Calculated properties

## conversion of adsorbed TiF4 and adsorbed SiH3 into adsorbed TiF3 and adsorbed SiH3F on Si/Ti-terminated Ti5Si3(0001)
harmonic transition-state theory on r2SCAN+rVV10//rev-vdW-DF2 results
remark: the same calculation in rev-vdW-DF2 missed its lab check on barriers; run without spin, with rev-vdW-DF2's change with spin added; the program warned about an electronic state; only an estimate, as no saddle converged
log10 of the forward rate constant in s⁻¹ (200 °C, per site at unit coverages): 4.0
log10 of the forward rate constant in s⁻¹ (300 °C, per site at unit coverages): 5.6
log10 of the forward rate constant in s⁻¹ (400 °C, per site at unit coverages): 6.7
log10 of the backward rate constant in s⁻¹ (300 °C, per site at unit coverages): 3.9

## ordered Hf0.5Zr0.5O2 in Pc, germanium substituting for hafnium, spin magnetic moments of 0 and 1 μB in charge states 0 and -1, respectively
HISS results
remark: one charge is never the lowest (negative U); the host also self-traps holes; such values missed their lab check
vertical emission energy if radiative (hole capture at charge -1): 2.72 eV

## Si–Ge bond scission in aqueous Si(OH)3-GeH3, a molecular model of SiGe, by H2O with the aid of NH3, microsolvated by 3 extra waters, 1 mol/L etchant, associative route
r2SCAN-D4/SMD//B3LYP-D4 results
remark: this method missed its lab check
Gibbs energy of the reactant complex relative to the separated reactants (25 °C): 1.9 kJ/mol
Gibbs energy of the first transition state relative to the separated reactants (Si-O forms, 25 °C): 57.0 kJ/mol
Gibbs energy of the first intermediate relative to the separated reactants (adduct, 25 °C): 46.6 kJ/mol
Gibbs energy of the second intermediate relative to the separated reactants (adduct, 25 °C): 37.0 kJ/mol
Gibbs energy of the third intermediate relative to the separated reactants (with the bond broken and a new group on the center, 25 °C): -10.6 kJ/mol
Gibbs energy of the fourth transition state relative to the separated reactants (H transfer, 25 °C): -8.6 kJ/mol

## I adsorbed on clean TiN(100), coverage 5.6 nm⁻², reaction 1/2 I2(g) → I(surface), lateral cell area of 0.71 nm²
r2SCAN+rVV10 results
remark: not checked against measurements
mean reaction energy (from zero up to this coverage): -1.83 eV
mean reaction energy (from 2.8 per nm² up to this coverage): -1.69 eV

## H-doped In2O3 (Ia-3, 4.8×10²⁰ cm⁻³, 1.04% of O sites substituted), periodically repeated neutral dopants, lattice constants fixed at the undoped r2SCAN values, no SOC
TASK on r2SCAN geometries results
remark: the same calculation in HSE06 missed its lab check
Fermi level above the valence band edge: 3.446 eV
rise of the absorption edge: 0.790 eV
optical effective mass of the electrons: 0.363 m_e
unscreened plasma energy: 1.35 eV

## gaseous Y(NHMe)3⁺, doublet, cation of: tris(methylamido)yttrium
ωB97X-D3(BJ) results
zero-point energy: 4.309 eV

## H2F3⁻-induced splitting of the Si–N bond of the water-solvated silicon nitride cluster Si(NH2)(OH)2-NHSiH3, microsolvated by 3 extra waters, 1 mol/L etchant, associative route
r2SCAN-D4/SMD//B3LYP-D4 results
remark: this method missed its lab check
Gibbs energy of the reactant complex relative to the separated reactants (25 °C): -12.7 kJ/mol
Gibbs energy of the first transition state relative to the separated reactants (Si-F forms, 25 °C): 4.5 kJ/mol
Gibbs energy of the first intermediate relative to the separated reactants (adduct, 25 °C): -50.0 kJ/mol
Gibbs energy of the second transition state relative to the separated reactants (H transfer, 25 °C): -21.9 kJ/mol
Gibbs energy of the second intermediate relative to the separated reactants (adduct, 25 °C): -45.4 kJ/mol
Gibbs energy of the third transition state relative to the separated reactants (Si-N breaks, 25 °C): -21.4 kJ/mol

## amorphous gallium zinc oxide with an atomic Ga:Zn ratio of 1:5, Zn atom (with a share of the trapped electrons; neighbours O at 2.01, 2.08 and 2.25 Å; nearest metal Zn at 2.52 Å; 2.78 Å from the defect) at interstitial H (charge -1; as a hydroxyl; nearest metals Zn at 2.5 Å, Zn at 2.5 Å, Zn at 2.8 Å, Zn at 2.9 Å and Ga at 3.0 Å)
r²SCAN results
remark: such values missed their lab check; a learned potential made the glass; metals trap two of the electrons, and in HSE06 such forms are almost never as stable as charge +1; includes a lasting rearrangement of the glass
quadrupole coupling C_Q of ⁶⁷Zn: -21.3 MHz
field-gradient asymmetry η: 0.36

## zinc-blende GaP in F-43m, Hf on Ga's site, charge -1, spin 1, about C3v symmetry
DD-PBE0 on HSE06 geometries results
net spin on all the Ga atoms: 0.50 electrons
net spin on all the Hf atoms: 0.85 electrons
net spin on all the P atoms: 0.65 electrons

## ordered AlSb0.5As0.5 in P-4m2, bismuth substituting for arsenic, ordered phase of the alloy
HSE06 results
only stable charge: 0.00 e

## wurtzite AlN in P63mc, Na on Al's site, charge 0, spin 1, about Cs symmetry, nucleus: Na with 4 N at 2.15 to 2.21 Å, part of the defect, 2.21 Å from the atom with the most spin
DD-PBE0 on HSE06 geometries results
quadrupole coupling eQVzz/h of ²³Na: -5.66 MHz
net spin on the atom (in its Voronoi cell): 0.058 electrons

## isolated Lu⁰–Hg⁰ atom pair, lowest state found, E(AB) − E(A) − E(B)
scalar-relativistic PBE0 results
remark: not checked against measurements
interaction energy (0.45 Å apart): 7528.2 eV
interaction energy (0.5 Å apart): 5299.4 eV
interaction energy (0.6 Å apart): 2686.3 eV
interaction energy (0.7 Å apart): 1473.0 eV
interaction energy (0.8 Å apart): 845.1 eV
interaction energy (0.9 Å apart): 501.3 eV